PET-OMat-S (machine-learned potential) run on Sr2FeCrSe6 in No. 225 finished: lowest q = 0 optical phonon frequency ν_opt (minus sign if imaginary) = -119.3 cm⁻¹
PBEsol run on MoPd5Te in P4/mmm, on the lattice of CrPd5Te finished: electronic density of states near the Fermi level (within about 0.4 eV) = 0.995 states/eV per atom
LDA run on TiRh2Al5 in No. 10 finished: ΔEf = -0.51 eV per atom
r2SCAN run on orthorhombic CsPbBr3 finished: first-shell Pb bond distance (max.) = 3.239 Å
PET-OMAD-S (machine-learned potential) run on Cd2Zn2Se3Te in No. 5 finished: ΔEf = -0.55 eV per atom
PBEsol run on Pd2AuSn in P4/mmm finished: ΔEf = -0.38 eV per atom
r2SCAN run on Sc2Ni2Zn in No. 71, at 4 GPa finished: first-shell Ni bond distance (max.) = 2.775 Å, relative change in volume ΔV/V0 = -3.230 %
rMS-RPBEl run on FeIrPt6 in No. 139 (remark: doubtful: it includes the strain energy of another functional's geometry) finished: ΔEf = -0.12 eV per atom
PBEsol run on Cu2In2SnSb in No. 160, on the lattice of Au2In2SnSb finished: B0 = 34 GPa
HSE06 run on Co4Ga3Ge in No. 166, on the lattice of Co4Ga3Sn finished: calculated bandgap = 0.00 eV
PBEsol run on HfNi4S4 in I-42m finished: lowest q = 0 optical phonon frequency ν_opt (minus sign if imaginary) = 78.48 cm⁻¹
HSE06 run on TaRh in R-3m finished: electronic density of states near the Fermi level (within about 0.2 eV) = 1.017 states/eV per atom, average Fermi velocity = 5.062 10⁵ m/s, energy relative to the Pmma phase = 348.7 meV atom⁻¹
MACE-MPA-0 (machine-learned potential) run on Cr2FeGaN in No. 123, +2.4% biaxial strain in the (001) plane, other dimensions held finished: E(ε) − E(0) = 10.95 meV atom⁻¹, average of the two in-plane principal stresses (tension taken as positive) = 5.758 GPa
HISS run on B1 NbC, +1.12% shear strain between [110] and [001] finished: E(ε) − E(0) = 1.018 meV atom⁻¹, shear stress σs = 2.550 GPa
HISS run on Ta2Pt9Ni in No. 123 finished: electronic density of states near the Fermi level (within about 0.4 eV) = 0.267 states/eV per atom, spin polarization around the Fermi energy = -28.12 %, max. atomic spin moment ms = 0.992 Bohr magnetons
HSE06 run on MgSc3Au2 in P4/mmm finished: calculated bandgap = 0.00 eV